According to mTASK, NaKCd2As2 (sodium potassium cadmium arsenide) (space group P4mm, #99) has a theoretical smallest valence-to-conduction band gap at the same k-point of 1.732 eV.
According to HSE06+D3(BJ), InAl$_2$Se$_3$ (space group C2/m) (at the lattice parameters of InAl$_2$Te$_3$) has a theoretical smallest valence-to-conduction band gap at the same k-point of 1.877 eV.
At the DFT-LDA level, TiNbTaC$_3$ (space group Imm2) (remark: doubtful: it includes the strain energy of another functional's geometry) shows a formation energy per atom of -0.79 eV per atom.
At the HSEsol level, SrCaCd (space group P4/nmm) shows a lowest q = 0 optical phonon frequency ν$_{opt}$ (minus sign if imaginary) of 56.72 cm-1.